DFT results

Crystal & Case & Theory & Remark & Result \\
\hline
amorphous SiO2 & one CO2 molecule, at one cell's lowest site, centred 3.17 Å from the nearest atom of the undisturbed glass, closest contact O to O 3.04 Å, at rest & r2SCAN+rVV10 & a learned potential made the glass & 7th highest harmonic frequency from the guest-only partial Hessian 60 cm⁻¹; 8th highest harmonic frequency from the guest-only partial Hessian 50 cm⁻¹; 9th highest harmonic frequency from the guest-only partial Hessian 40 cm⁻¹ \\
otherwise H-saturated Ge(110) & reaction SiH3CH3(g) → SiH3* + CH3* (dissociative adsorption) at two bonded surface atoms (bare Ge and bare Ge), cell cross-section 1.36 nm² parallel to the surface & r2SCAN+rVV10 & this method missed its lab check on barriers & forward reaction barrier from the adsorbed state 1.62 eV; apparent barrier referenced to separated reactants 1.21 eV; ΔE‡_rev 2.71 eV; overall barrier height, largest energy difference between any state and a later, higher one 1.62 eV \\
reaction Mo(N(CH3)2)4(g) + 2 NH3(g) → Mo(s) + 2 CH3NCH2(g) + 4 CH3NH2(g) & - & RPBE//rev-vdW-DF2 & this method missed its lab check, putting depositions too far uphill & E$_{elec}$(products) − E$_{elec}$(reactants) 0.35 eV; free energy of reaction, ΔG$_{r}$, at 200 °C and a partial pressure of 1 bar for each gas -2.17 eV; free energy of reaction, ΔG$_{r}$, at 300 °C and a partial pressure of 1 bar for each gas -2.67 eV; free energy of reaction, ΔG$_{r}$, at 400 °C and a partial pressure of 1 bar for each gas -3.16 eV \\
gas-phase dissociation c-C5H10 → C5H9 (SMILES [CH]1CCCC1) + H & parent molecule: cyclopentane & PBE0-D3(BJ)//ωB97X-D3(BJ) & not checked against measurements & bond dissociation energy at 0 K 3.89 eV \\
the gas-phase reaction HfCp2Cl2 + HOSiH2OSiH2OH → Hf(OSiH2OSiH2OH)CpCl2 + CpH & second reactant: a molecular model of a pair of neighbouring silanols; surface modeled: silica & r2SCAN-D4//ωB97X-D3(BJ) & not checked against measurements; a proton relay through the neighboring OH wasn't searched, and can be far lower & enthalpy of the singlet transition state relative to the separated reactants at 298 K 21.6 kJ mol⁻¹ \\
gaseous Ru(CO)3(PMe3) & name: tricarbonyl(trimethylphosphine)ruthenium & ωB97M-V without VV10//ωB97X-D3(BJ) & not checked against measurements & isotropic static electronic polarizability 22.5 Å³ \\
a-HfO$_{2}$/a-InGaZn$_{4}$O$_{7}$ interface with a nearby oxygen vacancy & 0.2 Å into the amorphous HfO2 from interface 1, total charge 0, reaction: the O vacancy + H2 → 2 H on its cations & r2SCAN+rVV10 & one path at one site in one model; more than one step, with one saddle converged; not checked against measurements & activation energy of the forward reaction 0.40 eV; energy of the transition state relative to the final state 1.90 eV \\
(111) surface of silicon with one H atop every top-layer Si atom & etch step H(g) → H (on the site's own Si), with the surface's Si-Si (the named bond) parted, which frees SiH2(OH)2 (the first reaction of H• near the Si-Si back bond of (*Si)SiH(OH)2), simulation cell with a 1.15 nm² cross-section parallel to the surface & rev-vdW-DF2//r2SCAN+rVV10 & not checked against measurements & pre-reaction adsorption energy, negative for a bound state -0.06 eV \\
reaction Mo(CH3NCH2)(N(CH3)2)3* → Mo(N(CH3)2)3* + CH3NCH2* on Si-terminated tetragonal MoSi2(112) & - & RPBE//rev-vdW-DF2 & the saddle has no imaginary mode on a rigid slab; the surface itself rearranges & reaction barrier measured from the adsorbed reactant 0.73 eV \\
gaseous VBr & name: vanadium monobromide & PBE0-D3(BJ)//ωB97X-D3(BJ) & not checked against measurements; not a one-electron transition, so may not be a spectrum's first strong band & vertical ionization potential 7.52 eV \\
gas-phase reaction Si(OCH3)3(CH2CH2CH3) + SiH3NHSiH3 → Si(OCH3)2(N(SiH3)2)(CH2CH2CH3) + CH3OH & second reactant: a molecular model of an imide bridge; surface modeled: silicon nitride & ωB97X-D3(BJ) & - & Si-N bond length in the first product (bond formed by the reaction) 1.72 Å; Mayer bond order of the new Si-N bond in the first product 1.07; Hirshfeld charge of the reaction-site Si atom in the first product 0.49 e; H-O bond length in the second product (bond formed by the reaction) 0.96 Å; H–O Mayer bond order in the second product (new bond) 0.98 \\
amorphous HfO$_{2}$ with 6.7 OH/nm² & reaction O-H* + HfCp(OMe)3 → O-Hf(OMe)3* + CpH (HfCp(OMe)3 = (cyclopentadienyl)trimethoxohafnium) at a full inhibitor layer of bis(dimethylamino)dimethylsilane (bound by SiMe2(NMe2)2 + H* → SiC4H12N* + C2H7N; 1.7 per nm²), less one molecule per cell,, cell footprint 1.19 nm² & rev-vdW-DF2//r2SCAN+rVV10 & not checked against measurements; a higher saddle may lie on the way; one patch of a glass that a learned potential made & transition-state energy referenced to the reactants at infinite separation -0.46 eV; transition-state energy relative to the adsorbed state 1.09 eV; ΔE‡ shift of the TS level by the inhibitor (inhibited − uninhibited, best site on each) 0.82 eV \\